{"formula": "CuGeAsTe", "sg": "R3m", "xc": "Ziman's formula (on r2SCAN's electron-phonon coupling, with PBEsol's spin-orbit correction)", "relative increase in electron-phonon resistivity with temperature at 300 K in r²SCAN (spin-orbit correction included, if any) [% per K]": 0.356}